{"compound": "CH3NC(CH3)NCH2(a) → CH3NC(CH3)NCH(a) + H(a) on the Ru(10-15) facet", "method": "rev-vdW-DF2", "remark": "this method missed its lab check", "activation barrier from the adsorbed reactant [eV]": 0.74, "energy of the transition state relative to the gas-phase reactant [eV]": -3.00}
{"compound": "the gas-phase dissociative ionization e⁻ + RuMeF → RuF + CH3⁺ + 2 e⁻", "method": "r²SCAN-D4//ωB97X-D3(BJ)", "remark": "not checked against measurements", "thermochemical threshold energy at 0 K [eV]": 12.70}
{"compound": "an isolated pair of neutral Si and Te atoms", "system": "lowest electronic state found, classical scattering by the repulsive part of the potential, by centre-of-mass energy", "method": "scalar-relativistic MP2", "remark": "not checked against measurements", "momentum-transfer cross section (at 100 eV) [Å²]": 4.14, "momentum-transfer cross section (at 300 eV) [Å²]": 2.45, "momentum-transfer cross section (at 1000 eV) [Å²]": 1.26, "momentum-transfer cross section (at 3000 eV) [Å²]": 0.598}
{"compound": "amorphous SiO2 on the (010) surface of β-Ga2O3", "system": "O atom (bonded to 2 Si at 1.61 to 1.62 Å with an angle of 140°; 6.2 Å into the amorphous SiO2 from the interface) in a stack", "method": "PBEsol ΔSCF on HSE06 geometries", "remark": "atoms' shifts narrowly missed their lab check; one small model of the interface; includes this model's interface dipole", "core-level O 1s binding-energy shift (relative to the mean line inside the β-Ga2O3) [eV]": 1.02, "initial-state part of the O 1s shift (relative to the mean line inside the β-Ga2O3) [eV]": -0.52, "final-state (screening) part of the O 1s shift (relative to the mean line inside the β-Ga2O3) [eV]": 1.54}
{"compound": "the aqueous equilibrium [Ti(OH)4(H2O)2] + CH2O2 ⇌ [TiO(CHO2)(OH)(H2O)3] + H2O", "system": "ligand, in any protonation state: formate", "method": "r²SCAN-D4/SMD//B3LYP-D4 with 12 explicit outer waters", "remark": "not checked against measurements, and ωB97M-V/SMD's mean absolute error on binding constants is 1.8 log units", "log10 of the equilibrium constant at 25 °C": 6.4}
{"compound": "LiPtIn2", "space_group": "Fm-3m, cubic", "method": "RPBE + Boltzmann transport with electron-phonon scattering", "remark": "the same calculation in r2SCAN missed its lab check", "phonon-limited resistivity at 295 K [μΩ cm]": 9.36, "electron mean free path at 295 K, as ρλ over the phonon-limited resistivity [nm]": 13.9}
{"compound": "CCHCHC(C)O adsorbed on the Rh(211) surface", "method": "rev-vdW-DF2", "remark": "this method missed its lab check", "formation energy (against CH4(g), H2O(g) and H2(g)) [eV]": 4.90}
{"compound": "gaseous AsCl2(OEt)⁻", "system": "doublet, anion of: dichloro(ethoxy)arsine", "method": "ωB97X-D3(BJ)", "As-Cl distance (center to ligand) [Å]": 2.473, "As-O distance [Å]": 1.777, "Cl-As-Cl angle [degrees]": 160, "Cl-As-O angle [degrees]": 90}
{"compound": "Al(CH3)3F adsorbed on the W(110) surface", "method": "rev-vdW-DF2", "remark": "this method missed its lab check; a pose with a barely broken bond is lower; some starts fell apart, so it may be short-lived", "formation energy (against Al(s), CH4(g), HF(g) and H2(g)) [eV]": -0.89}
{"compound": "gas-phase ion-pair process e⁻ + Co(CO)(NO)(N2) → Co(CO)(N2)⁺ + NO⁻ + e⁻", "method": "r²SCAN-D4//ωB97X-D3(BJ)", "remark": "not checked against measurements", "thermochemical threshold energy at 0 K [eV]": 9.18}
{"compound": "zinc-blende AlAs", "space_group": "F-43m", "system": "Cu on Al's site, charge -2", "method": "r2SCAN", "displacement of Cu from the lattice site [Å]": 0.00}
{"compound": "borosilicate glass (4 B : 15 Si) with a single In interstitial", "system": "Fermi level at mid-gap", "method": "r²SCAN+rVV10 on r²SCAN geometries", "remark": "not checked against measurements; the glass is a bond-switching model", "most stable charge state [e]": 1}
{"compound": "alpha-cristobalite SiO2 (101) surface carrying 4.9 × 10¹⁴ single silanols/cm²", "system": "band of the Mo-O stretch of O bonded to Mo and Si (mixed with the Si-O stretch of O bonded to Mo and Si; one mode per cell) at the reacting site after the step O-MoCl4* + H2O + H2O → O-MoCl3(OH)* + HCl + H2O (earlier: MoCl5 binds at O-H and loses Cl as HCl), 1.6 nm² cell", "method": "r²SCAN+rVV10", "remark": "such values missed their lab check in r2SCAN+rVV10; the product may have lower forms", "harmonic wavenumber [cm-1]": 965, "harmonic wavenumber with D in place of H [cm-1]": 965}
{"compound": "4H-SiC", "system": "hydrogen-for-carbon substitution (H_{C}), 4H polytype, quasi-cubic (k) C site, charge +1, H relaxed off the site, no free-carrier scattering, 1e20 defects/cm³, averaged over directions", "method": "PBEsol (partly with r²SCAN force constants) + T-matrix and Boltzmann transport", "remark": "the same calculation in r2SCAN missed its lab check on dopants that give free carriers; the defect's scattering is probably a little low; from a small supercell, whose images affect the defect strongly; rough, as an atom is too loosely held to be harmonic", "lattice thermal conductivity at 300 K (free paths limited by boundaries to 20 nm) [W/(m K)]": 22.9, "lattice thermal conductivity at 300 K (free paths limited by boundaries to 100 nm) [W/(m K)]": 43.8, "lattice thermal conductivity at 300 K (free paths limited by boundaries to 1000 nm) [W/(m K)]": 65.2}
{"compound": "amorphous InGaZnO4 of low density (5.53 g/cm³)", "system": "O atom (bonded to 1 In and 2 Ga; 3.97 Å from the defect) (the lower in coupling of 2 such) at interstitial H (charge +1; as a hydroxyl; nearest metals Zn at 2.3 Å, Zn at 2.4 Å, In at 2.5 Å, Ga at 2.7 Å and Ga at 3.4 Å)", "method": "LAK on r²SCAN geometries", "remark": "such values missed their lab check; a learned potential made the glass", "quadrupole coupling C_Q of ¹⁷O [MHz]": 5.10}
{"compound": "one B atom on ML h-BN (freestanding, no defects)", "system": "where it lands", "method": "r²SCAN+rVV10", "harmonic wavenumber of the guest with the sheet held still (highest mode) [cm-1]": 507, "harmonic wavenumber of the guest with the sheet held still (2nd highest mode) [cm-1]": 353, "harmonic wavenumber of the guest with the sheet held still (3rd highest mode) [cm-1]": 206}